{"compound": "an isolated pair of neutral H and Ge atoms", "system": "lowest electronic state found, head-on collision, by centre-of-mass energy", "method": "scalar-relativistic LDA", "remark": "not checked against measurements", "distance of closest approach (at 1000 eV) [Å]": 0.1647, "distance of closest approach (at 3000 eV) [Å]": 0.0843}
{"compound": "bare Cu(111) surface", "system": "Al atom (in C3H11AlN; bonded to 2 H and N, and to 3 Cu of the surface) of reacted AlH3(NMe3) (split into C3H11AlN (on Cu) and H (on Cu)), coverage = 1.14/nm2", "method": "r2SCAN on r2SCAN+rVV10 geometries", "remark": "other products may be lower", "Bader charge of Al (ground state) [e]": 2.01, "Bader charge of Al (with the core hole, counting its charge) [e]": 1.29, "adsorbate's gain of Bader electrons with the core hole (which overstates the charge transfer)": 1.36}
{"compound": "AlN", "system": "Va_Al–O_N, charge -1, spin 1/2, about C1 symmetry, nucleus: Al with 4 N at 1.87 to 1.89 Å, 1.88 Å from the atom with the most spin", "method": "DD-PBE0 on HSE06 geometries", "net spin on the atom (in its Voronoi cell) [electrons]": 0.003}
{"compound": "cubic In2O3", "system": "Ni_In defect, In site with S6 symmetry, charge state +1, free-carrier scattering neglected", "method": "r2SCAN + T-matrix and Boltzmann transport", "remark": "this method missed its lab check on dopants that give free carriers; the defect's scattering is probably a little low; the change in the bonds probably reaches beyond the atoms calculated", "threshold defect concentration (lowering the lattice thermal conductivity at 300 K by 10%) [cm⁻³]": 1.5e+20}
{"compound": "V_O in amorphous Ga-Zn-O (Ga:Zn = 1:2 at. ratio)", "system": "sample #3, 156 atoms", "method": "DD-PBE0", "remark": "a learned potential made the glass; not checked against measurements; corrected for the glass's own relaxation", "long-range migration barrier from the deepest site (charge +2) [eV]": 1.30}
{"compound": "zircon-type HfO4Si", "system": "Va_O defect, charge -3, spin 1/2, about Cs symmetry, nucleus: O with 1 Si at 1.62 Å and 2 Hf at 2.16 to 2.17 Å, 3.69 Å from the atom with the most spin, mean of 2 alike", "method": "r2SCAN on HSE06 geometries", "remark": "the state is in doubt", "quadrupole coupling eQVzz/h of ¹⁷O [MHz]": -2.58, "net spin on the atom (in its Voronoi cell) [electrons]": 0.041}
{"compound": "β-Si3N4(0001) with 6.0 OH and 6.0 NH per nm²", "system": "etch step (*N)SiF3 + HF(g) + HF(g) → *NH + HF(g) + SiF4(g) (HF breaking the last Si-N back bond, with a second HF as the proton's relay; once the site has reacted with 2 HF), 1.50 nm² cell", "method": "r2SCAN+rVV10", "remark": "the product has a lower form; the surface is metastable, as it has a lower form", "length of the new N-H bond in the product [Å]": 1.01}
{"compound": "hydrolytic splitting of the silicon–oxygen bond of Si(OCH2CH3)3-OCH2CH3 with water as solvent", "system": "associative mechanism, in pure water, 3 extra water molecules treated explicitly", "method": "ωB97M-V/SMD//B3LYP-D4", "remark": "this method missed its lab check", "Gibbs energy barrier at 25 °C (largest rise from the reactants or any minimum reached first) [kJ/mol]": 101.2, "log10 of the Eyring rate per bond in s⁻¹ (25 °C, in pure water)": -4.9}
{"compound": "gaseous WS", "system": "name: tungsten monosulfide", "method": "PBE0-D3(BJ)//ωB97X-D3(BJ)", "remark": "a ground state's spin is unsure", "electronic energy of the quintet relative to the triplet [eV]": -0.15}
{"compound": "hydroxylated (0001) face of hexagonal wurtzite ZnO with OH in bridging positions at 5.6 groups per nm²", "system": "reaction aniline → NHPh* + H* (by N-H scission), 1.08 nm² supercell", "method": "r2SCAN+rVV10", "remark": "not checked against measurements; the polar slab has an unscreened field", "reaction energy (from the separated reactants to the adsorbed products) [eV]": -1.34}
{"compound": "tetragonal rutile O2Sn", "system": "As_O defect", "method": "DFT (r2SCAN)", "unpaired electrons (charge +5)": 0.0, "unpaired electrons (charge +3)": 0.0}
{"compound": "amorphous SiO2 with 4.1 OH per nm²", "system": "reaction [C4H9O3P]H* + MoCl5 → [C4H9O3P]MoCl4* + HCl at a full inhibitor layer of butylphosphonic acid (bound by BuPO3H2 + OH* → PC4H10O3* + H2O; 3.4 per nm²), less one molecule per cell,, 1.45 nm² cell, gas at 10 Pa", "method": "transition-state theory on HSE06-D3(BJ)//r2SCAN+rVV10", "remark": "not checked against measurements; no saddle was found; one patch of a glass that a learned potential made; the products lie above the transition state; the slab has a lower form; with estimated vibrations", "log10 of the reaction probability per collision (400 °C)": -0.1}